Computed values

At the GGA-PBEsol level, Ta2VMoGa2 (space group P-4m2) shows a D(E) averaged from about 0.2 eV below to about 0.2 eV above E_F of 0.398 states/eV per atom.
At the BEEF-vdW level, Au2AgCu2Sn (space group P-4m2) shows a D(E) averaged from about 0.2 eV below to about 0.2 eV above E_F of 0.391 states/eV per atom.